compound  symmetry  theory  formation enthalpy [eV/atom]
Y5Al3  P63/mcm, No. 193  r²SCAN  -0.33
SrScPd  P4/nmm, No. 129  r²SCAN  -0.54
CsBePuS3  P21/m, No. 11  r²SCAN+rVV10  -1.66
Cu5Ag2  I4/mmm, No. 139  r²SCAN  0.06
Ca2MgRh5Si2  P4/mbm  r²SCAN  -0.79
Co4PdGa5  P4/mmm, No. 123  r²SCAN  -0.25
CaPdP  P-6m2, No. 187  r²SCAN  -1.12
Ba2MgAg6Al  R-3m, No. 166  r²SCAN  -0.17
Y4SiSe2  Cmcm, No. 63  r²SCAN+rVV10  -1.43
RbIn2AcI6  R3, No. 146  r²SCAN+rVV10  -1.21
CuTiSnS4  Imma, No. 74  r²SCAN  -0.89
La3PdAg  P-1, No. 2  r²SCAN  -0.40
Ag5BiCl12  P-1, No. 2  r²SCAN+rVV10  -0.71
Ga3Sn5  P4/mmm, No. 123  r²SCAN  0.23
La2CoAuN  P4/mmm, No. 123  r²SCAN  -0.86
Cr2P3O10  P21/m, No. 11  r²SCAN+U  -2.36
La3Cu7Si4  C2/m  r²SCAN  -0.39
Mg2Ag6Zn3  C2/m, No. 12  r²SCAN  -0.06
Ni3Pt4B2  C2/m, No. 12  r²SCAN  -0.13
Y2Pd4In3  Cmce, No. 64  r²SCAN  -0.77
mottramite (PbCuVO4(OH))  -  r²SCAN+U  -1.68
Y6CuZn5  Cmmm  r²SCAN  -0.35
CaPdSn2  Cmcm  r²SCAN  -0.69
LaPdCuSn2  P4/nmm  r²SCAN  -0.69
Cs2SnOS2  C2/m, No. 12  r²SCAN+rVV10  -1.38
La5InSn2  I4/mcm  r²SCAN  -0.74
LaErPdTe3  P21/m, No. 11  r²SCAN+rVV10  -1.51
NaSbP2S6  P21/c, No. 14  r²SCAN  -0.53
SrPd8Zn4  I4/mmm, No. 139  r²SCAN  -0.51
Ba4CaU3O12  C2/m, No. 12  r²SCAN+U  -3.48
La3AuSnS7  P63  r²SCAN  -1.75
K4U3PuO12  C2/m, No. 12  r²SCAN+U  -3.09